Calculated properties

crystal; case; functional; remark; adsorption energy E_ads (negative = exothermic) [eV]
BF₃ adsorbed on clean cubic TaN(100) (distorted); non-dissociative adsorption, θ = 0.65 nm⁻²; rev-vdW-DF2; "the same calculation in r2SCAN+rVV10 missed its lab check; the thin slab distorts; the surface is metastable, as it has a lower form"; -1.91